DFT results

Formula; System; Theory; Remark; Hf 4f7/2 core-electron binding energy (CEBE) from the adsorbate-free substrate's vacuum level on a scale anchored to one measured line [eV]
amorphous HfO2 with 6.7 OH per nm²; "surface Hf atom (bonded to 5 O, and to O of the adsorbate; 2.4 Å below the adsorbate-free surface's top heavy atom) beside reacted HCHO (turned into CH3O2 (with OH from the slab, on Hf)), coverage 0.84 per nm²"; PBEsol ΔSCF on r²SCAN+rVV10 geometries; "its lab check passed, but had no case like this; one small patch, and a learned potential made the glass; its calibration, in a metal, may not carry over; other products may be lower; less sure for a transition metal in a compound"; 20.53
OH-terminated α-cristobalite SiO2(101) bearing 4.9 single Si–OH groups per square nanometer; "Hf atom (in C9H23HfN3; bonded to 3 N, and to 2 O of the surface) of the adsorbed product of the step O-Hf(NEtMe)3* + H → O-Hf(NEtMe)2(NMeCHMe)* + H2 (earlier: Hf(NEtMe)4 binds at O-H and loses NEtMe as HNEtMe), adsorbate coverage of 0.61 per nm²"; r²SCAN ΔSCF on r²SCAN+rVV10 geometries; "its lab check passed, but had no case like this; its calibration, in a metal, may not carry over; the product may have lower forms; less sure for a transition metal in a compound"; 20.62